Computed values

α-cristobalite SiO₂(101) slab bearing 4.9 single silanols (≡Si-OH) per square nanometer of surface, band of the O-H stretch of hydrogen-bonded OH bonded to Hf and Si (one mode per cell) at the reacting site after the step O-H* + HfI4 → O-HfI3* + HI, 1.6 nm² cell | rev-vdW-DF2 (remark: the product may have lower forms) | average bond length for the stretching mode: 0.992 angstrom